Simulation summary

HSE06 hybrid DFT predicts that an O vacancy near the interface of amorphous Al2O3 on bixbyite In2O3(001) (0.0 Å into the bixbyite In2O3 from interface 1) (remark: one site in one model; one charge is only metastable; this method missed its lab check) has an E(+2/+1) − E_V in bixbyite In2O3 of 2.65 eV.